r2SCAN predicts that Ba3Zr2TiO9 (P-3m1) has a bulk modulus B of 168 GPa. r2SCAN+rVV10 shifted to the HSE06 gap predicts that tetragonal K2NaHTe (P4/mmm, tetragonal) has a static refractive index n(0) of 1.98, an optical dielectric constant of 3.91, a real part of the complex refractive index at 589 nm of 2.09, a static electronic birefringence of 0.079, a birefringence at a wavelength of 589 nm of 0.115 and a direct-transition absorption onset at α = 1 × 10⁴ cm⁻¹ of 3.45 eV. r2SCAN predicts that hexagonal Y3RhIrPtZn3 (P-6, hexagonal) has a mean Bader atomic volume of yttrium of 14.8 Å³, a mean Bader atomic volume of rhodium of 22.6 Å³, a mean Bader atomic volume of iridium of 27.8 Å³, a mean Bader atomic volume of platinum of 28.1 Å³ and a mean Bader atomic volume of zinc of 16.2 Å³. r2SCAN+U gives trigonal Ag2FeScO4 (silver iron scandium oxide) (P-3m1, trigonal) an ab-plane effective electron mass of 12 m₀ and a c-axis electron effective mass of 7.0 m₀. HSE06 predicts that TlRuCl6 (R-3m) has a calculated electronic band gap of 1.5 eV. r2SCAN predicts that TiMo3 (P21/m) has a mean net atomic charge of Ti from Bader analysis of 1.18 e and a mean net atomic charge of Mo from Bader analysis of -0.39 e. r2SCAN gives rhombohedral Cs2Pb(OH)6 (R-3, rhombohedral) an average volume per atom of 13 Å^3/atom. r2SCAN gives monoclinic Cs2Sb3O8 (C2/m, monoclinic) an average volume per atom of 19 Å^3/atom.